{"formula": "the reaction 5 NiAl(s) + Ni(PF3)4(g) → 4 AlF3(s) + 3 Ni2P(s) + AlP(s)", "xc": "rev-vdW-DF2", "remark": "this method missed its lab check, putting depositions too far uphill", "reaction free energy at 200 °C with each gas at 1 bar [eV]": -17.05, "reaction free energy at 300 °C with each gas at 1 bar [eV]": -16.72, "reaction free energy at 400 °C with each gas at 1 bar [eV]": -16.39}
{"formula": "overall reaction Mo(PF3)6 (g) + Si2H6 (g) → MoSi2 (s) + 6PF3 (g) + 3H2 (g)", "xc": "RPBE//rev-vdW-DF2", "remark": "this method missed its lab check, putting depositions too far uphill", "reaction free energy at 200 °C with each gas at 1 bar [eV]": -5.07, "reaction free energy at 300 °C with each gas at 1 bar [eV]": -6.08, "reaction free energy at 400 °C with each gas at 1 bar [eV]": -7.08}